Simulation summary

When Fm-3m TiN(100) on P63/mmc Mo2GaC(0001) is calculated with r2SCAN+rVV10, the work of separation W_sep is 2.94 J m-2, the minimum distance across the interface d_min is 2.24 Å and the V_CPD is -1.90 eV. When P-3m1 Sb2Te(0001) on I4/mcm CuAl2(110) is calculated with r2SCAN+rVV10, the work of separation W_sep is 0.743 J m-2, the minimum distance across the interface d_min is 2.67 Å and the V_CPD is -0.235 eV. We ran r2SCAN+rVV10 on Pm-3m SrZrO3(100) on I4mm BaSrTi2O6(110) [perovskite (100)] and found that its work of separation W_sep is 3.08 J m-2, its minimum distance across the interface d_min is 1.93 Å and its interface dipole is -2.70 eV. We ran r2SCAN+rVV10 on Ga2Te5 (101) [I4/m] covered by LaBO3 (100) [Pnma] and found that its work of separation W_sep is 0.629 J m-2, its minimum distance across the interface d_min is 1.87 Å and its interface dipole is -1.36 eV. We ran r2SCAN+rVV10 on NdSb (100) [Fm-3m] covered by HoTe (100) [Fm-3m], coincidence cell 2 and found that its work of separation W_sep is 1.58 J m-2, its minimum distance across the interface d_min is 3.01 Å and its V_CPD is -1.05 eV. When CeO2 (110) [Fm-3m] covered by GaP (110) [F-43m] is calculated with r2SCAN+rVV10, the work of separation W_sep is 1.46 J m-2, the minimum distance across the interface d_min is 1.91 Å and the interface dipole is 2.27 eV. When Pmmn Ag3Sn(100) on P-3m1 Pr2O2Se(01-11) is calculated with r2SCAN+rVV10 (remark: this method failed a lab check: work of separation), the work of separation W_sep is 0.725 J m-2. We ran r2SCAN+rVV10 on Zr3Ge (100) [P4_2/n] covered by Cr5B3 (101) [I4/mcm] and found that its work of separation W_sep is 4.88 J m-2, its minimum distance across the interface d_min is 2.36 Å and its V_CPD is 1.37 eV. We ran r2SCAN+rVV10 on Fm-3m Au(111) on P-421m BaSe3(001), fit 2 (remark: this method failed a lab check: work of separation) and found that its work of separation W_sep is 0.752 J m-2. When W (110) [Pm-3n] covered by FeCo (110) [Pm-3m] is calculated with r2SCAN+rVV10, the work of separation W_sep is 4.80 J m-2, the minimum distance across the interface d_min is 2.36 Å and the V_CPD is 0.201 eV. We ran r2SCAN+rVV10 on BaSe (100) [Fm-3m] covered by AlGaAs2 (112) [P-4m2] [zincblende (110)] and found that its work of separation W_sep is 0.416 J m-2, its minimum distance across the interface d_min is 2.51 Å and its interface dipole is 1.59 eV. When Fm-3m Pt(111) on C2/m Ca3V2O8(201) is calculated with r2SCAN+rVV10 (remark: this method failed a lab check: work of separation), the work of separation W_sep is 1.15 J m-2. We ran r2SCAN+rVV10 on NdHg (110) [Pm-3m] covered by Pt (100) [Fm-3m], coincidence cell 3 and found that its work of separation W_sep is 4.23 J m-2, its minimum distance across the interface d_min is 2.76 Å and its V_CPD is 2.32 eV. When TiSe (10-10) [P6_3/mmc] covered by Pd3B (110) [Pnma] is calculated with r2SCAN+rVV10, the work of separation W_sep is 2.07 J m-2, the minimum distance across the interface d_min is 2.27 Å and the V_CPD is 0.962 eV. When R-3m CdCl2(0001) on P-31m CaSb2O6(10-11) is calculated with r2SCAN+rVV10, the work of separation W_sep is 0.344 J m-2, the minimum distance across the interface d_min is 2.25 Å and the interface dipole is 0.109 eV. We ran r2SCAN+rVV10 on NiSi (001) [Pnma] covered by Y2BiO2 (001) [I4/mmm] and found that its work of separation W_sep is 2.65 J m-2, its minimum distance across the interface d_min is 2.84 Å and its V_CPD is -0.403 eV. We ran r2SCAN+rVV10 on Cu2MgSiSe4 (010) [Pmn2_1] covered by MoP (10-10) [P-6m2] (remark: this method failed a lab check: work of separation) and found that its work of separation W_sep is 0.556 J m-2. We ran r2SCAN+rVV10 on ZnGa2O4 (111) [Fd-3m] covered by MoSe2 (0001) [P6_3/mmc] and found that its work of separation W_sep is 0.786 J m-2, its minimum distance across the interface d_min is 2.33 Å and its interface dipole is -0.709 eV. We ran r2SCAN+rVV10 on HfTe2 (2L) (remark: this method failed a lab check: work of separation) and found that its ideal work of separation is 0.309 J m-2. When SrHCl (001) [P4/nmm] covered by InSe (0001) [P6_3/mmc] is calculated with r2SCAN+rVV10, the work of separation W_sep is 0.177 J m-2, the minimum distance across the interface d_min is 3.41 Å and the interface dipole is -0.169 eV. We ran r2SCAN+rVV10 on InP (110) [F-43m] covered by Sr2SnS4 (100) [Ama2] and found that its work of separation W_sep is 0.747 J m-2, its minimum distance across the interface d_min is 2.63 Å and its interface dipole is -1.66 eV. When I-42m Ag2BaGeS4(100) on F-43m BeTe(111)B is calculated with r2SCAN+rVV10, the work of separation W_sep is 0.614 J m-2, the minimum distance across the interface d_min is 1.98 Å and the interface dipole is -0.771 eV. We ran r2SCAN+rVV10 on BaO2 (001) [I4/mmm] covered by CoCr2O4 (100) [Fd-3m] and found that its work of separation W_sep is 0.725 J m-2, its minimum distance across the interface d_min is 1.88 Å and its interface dipole is 1.33 eV. When Ir (001) on top of Al2O3 (0001) (corundum type) is calculated with r2SCAN+rVV10 (remark: this method failed a lab check: a work of adhesion's change between two substrates), the work of separation W_sep is 1.46 J m-2, the work of adhesion (capped at twice the metal surface energy) is 1.46 J m-2 and the equilibrium contact angle is 126 degrees.